{"compound": "BiBa2SbO6", "space_group": "R-3", "system": "O vacancy defect", "method": "HSE", "transition level ε(2+/0) measured from the VBM [eV]": 1.48, "transition level ε(2+/0) measured down from the CBM [eV]": 1.38, "transition level ε(0/2-) measured from the VBM [eV]": 2.49, "transition level ε(0/2-) measured down from the CBM [eV]": 0.38}
{"compound": "ScCo2", "space_group": "Fd-3m", "system": "(100) surface, ending in half a plane of Sc over 2 Co", "method": "r²SCAN", "local moment on the scandium atoms nearest the surface [μ_B]": 0.44, "local moment on the cobalt atoms nearest the surface [μ_B]": 1.67}